Within r2SCAN+rVV10, a-SiTe9 (remark: a learned potential made the glass; this method failed its lab check; its conductivities tend to be low) is found to have an Allen-Feldman thermal conductivity at 600 K of 0.126 W m⁻¹ K⁻¹.

amorphous tantalum tungsten germanium oxide (W/(Ta+W+Ge) = 0.25, Ge/(Ta+W+Ge) = 0.19) was studied in r2SCAN+rVV10 (remark: a learned potential made the glass; this method failed its lab check; its conductivities tend to be low), where its Allen-Feldman thermal conductivity at 100 K equals 0.314 W m⁻¹ K⁻¹, its Allen-Feldman thermal conductivity at 150 K equals 0.413 W m⁻¹ K⁻¹, its Allen-Feldman thermal conductivity at 200 K equals 0.482 W m⁻¹ K⁻¹, its Allen-Feldman thermal conductivity at 250 K equals 0.533 W m⁻¹ K⁻¹, its Allen-Feldman thermal conductivity at 400 K equals 0.626 W m⁻¹ K⁻¹ and its Allen-Feldman thermal conductivity at 500 K equals 0.658 W m⁻¹ K⁻¹.

Within r2SCAN+rVV10, amorphous tin gallium magnesium oxide (Ga/(Sn+Ga+Mg) = 0.27, Mg/(Sn+Ga+Mg) = 0.09) (remark: a learned potential made the glass; this method failed its lab check; its conductivities tend to be low) is found to have an Allen-Feldman thermal conductivity at 100 K of 0.437 W m⁻¹ K⁻¹, an Allen-Feldman thermal conductivity at 150 K of 0.590 W m⁻¹ K⁻¹, an Allen-Feldman thermal conductivity at 200 K of 0.697 W m⁻¹ K⁻¹, an Allen-Feldman thermal conductivity at 250 K of 0.772 W m⁻¹ K⁻¹, an Allen-Feldman thermal conductivity at 400 K of 0.891 W m⁻¹ K⁻¹ and an Allen-Feldman thermal conductivity at 500 K of 0.927 W m⁻¹ K⁻¹.

amorphous Hf59Al41 oxynitride with 49% N was studied in r2SCAN+rVV10 (remark: a learned potential made the glass; this method failed its lab check; its conductivities tend to be low), where its Allen-Feldman thermal conductivity at 100 K equals 0.345 W m⁻¹ K⁻¹, its Allen-Feldman thermal conductivity at 150 K equals 0.492 W m⁻¹ K⁻¹, its Allen-Feldman thermal conductivity at 200 K equals 0.613 W m⁻¹ K⁻¹, its Allen-Feldman thermal conductivity at 250 K equals 0.708 W m⁻¹ K⁻¹, its Allen-Feldman thermal conductivity at 400 K equals 0.871 W m⁻¹ K⁻¹ and its Allen-Feldman thermal conductivity at 500 K equals 0.925 W m⁻¹ K⁻¹.

Within r2SCAN+rVV10, a-ITZO (In:Sn:Zn = 59:31:10) (remark: a learned potential made the glass; this method failed its lab check; its conductivities tend to be low) is found to have an Allen-Feldman thermal conductivity at 600 K of 0.907 W m⁻¹ K⁻¹.

Within r2SCAN+rVV10, amorphous tantalum aluminum oxide (Al/(Ta+Al) = 0.48) (remark: a learned potential made the glass; this method failed its lab check; its conductivities tend to be low) is found to have an Allen-Feldman thermal conductivity at 100 K of 0.344 W m⁻¹ K⁻¹, an Allen-Feldman thermal conductivity at 150 K of 0.496 W m⁻¹ K⁻¹, an Allen-Feldman thermal conductivity at 200 K of 0.611 W m⁻¹ K⁻¹, an Allen-Feldman thermal conductivity at 250 K of 0.698 W m⁻¹ K⁻¹, an Allen-Feldman thermal conductivity at 400 K of 0.850 W m⁻¹ K⁻¹ and an Allen-Feldman thermal conductivity at 500 K of 0.901 W m⁻¹ K⁻¹.

Within r2SCAN+rVV10, amorphous Zr31Ti28Al26Hf15 oxide (remark: a learned potential made the glass; this method failed its lab check; its conductivities tend to be low) is found to have an Allen-Feldman thermal conductivity at 600 K of 1.24 W m⁻¹ K⁻¹.

a-Te-Si (49 at.% Si, balance Te) was studied in r2SCAN+rVV10 (remark: a learned potential made the glass; this method failed its lab check; its conductivities tend to be low), where its Allen-Feldman thermal conductivity at 600 K equals 0.139 W m⁻¹ K⁻¹.

Within r2SCAN+rVV10, a-Al-Y-La-O (cation ratio Al:Y:La = 62:31:7) (remark: a learned potential made the glass; this method failed its lab check; its conductivities tend to be low) is found to have an Allen-Feldman thermal conductivity at 100 K of 0.442 W m⁻¹ K⁻¹, an Allen-Feldman thermal conductivity at 150 K of 0.645 W m⁻¹ K⁻¹, an Allen-Feldman thermal conductivity at 200 K of 0.794 W m⁻¹ K⁻¹, an Allen-Feldman thermal conductivity at 250 K of 0.902 W m⁻¹ K⁻¹, an Allen-Feldman thermal conductivity at 400 K of 1.08 W m⁻¹ K⁻¹ and an Allen-Feldman thermal conductivity at 500 K of 1.13 W m⁻¹ K⁻¹.

Within r2SCAN+rVV10, amorphous aluminum hafnium tantalum oxide (Hf/(Al+Hf+Ta) = 0.41, Ta/(Al+Hf+Ta) = 0.05) (remark: a learned potential made the glass; this method failed its lab check; its conductivities tend to be low) is found to have an Allen-Feldman thermal conductivity at 600 K of 1.12 W m⁻¹ K⁻¹.

amorphous La50Pb19Hf17Bi14 oxide was studied in r2SCAN+rVV10 (remark: a learned potential made the glass; this method failed its lab check; its conductivities tend to be low), where its Allen-Feldman thermal conductivity at 100 K equals 0.336 W m⁻¹ K⁻¹, its Allen-Feldman thermal conductivity at 150 K equals 0.442 W m⁻¹ K⁻¹, its Allen-Feldman thermal conductivity at 200 K equals 0.514 W m⁻¹ K⁻¹, its Allen-Feldman thermal conductivity at 250 K equals 0.561 W m⁻¹ K⁻¹, its Allen-Feldman thermal conductivity at 400 K equals 0.631 W m⁻¹ K⁻¹ and its Allen-Feldman thermal conductivity at 500 K equals 0.650 W m⁻¹ K⁻¹.

a-Ge-Te-Sb-As (30 at.% Te, 20 at.% Sb and 6 at.% As, balance Ge) was studied in r2SCAN+rVV10 (remark: a learned potential made the glass; this method failed its lab check; its conductivities tend to be low), where its Allen-Feldman thermal conductivity at 600 K equals 0.174 W m⁻¹ K⁻¹.